Within DD-PBE0 on HSE06 geometries, Sc on Hf's site next to interstitial Cu in monoclinic HfO2 [P21/c] (charge +1, spin 1/2, about C1 symmetry, nucleus: Hf with 7 O at 2.05 to 2.22 Å and 1 Cu at 2.59 Å, 2.59 Å from the atom with the most spin) (remark: hardly checked against measurements for such a metal; the isotropic part lacks core polarization) is found to have a Hf-177 isotropic HFCC of -5.06 MHz and a ¹⁷⁷Hf dipolar HFC A_dip (A∥ = A_iso + 2A_dip) of -0.28 MHz.
Substitutional Ga on the Hf site next to substitutional Y on the Zr site in HfZrO4 [Pc] (polar orthorhombic phase, Hf and Zr in alternate (001) planes, charge -1, spin 1/2, about C1 symmetry, nucleus: Hf with 7 O at 2.03 to 2.28 Å, 4.58 Å from the atom with the most spin) was studied in DD-PBE0 on HSE06 geometries (remark: this charge is never the stable one; the isotropic part lacks core polarization), where its Hf-177 isotropic HFCC equals 4.08 MHz and its ¹⁷⁷Hf dipolar HFC A_dip (A∥ = A_iso + 2A_dip) equals 1.15 MHz.